We ran phonons alone in r2SCAN, at 300 K on Ca2Mg2Cu6Zn9 intermetallic in R-3m, rhombohedral (spin-orbit: if heavy) and found that its resistivity due to electron-phonon scattering at room temperature is 12.52 μΩ cm and its electron mean free path λ at room temperature (r2SCAN, with any SOC correction) is 11.5 nm.